First-principles data

tetragonal gamma-lithium aluminium oxide; HSE06 hybrid DFT; magnetic moment 0.00 μB/atom
FeGe2S5 [C2221, No. 20]; r2SCAN meta-GGA; magnetic moment 0.00 μB/atom
Mn3ScCr2O9 [P63cm, No. 185]; r2SCAN meta-GGA; magnetic moment 0.67 μB/atom
LaMgNi4B4 [C2, No. 5]; r2SCAN meta-GGA; magnetic moment 0.00 μB/atom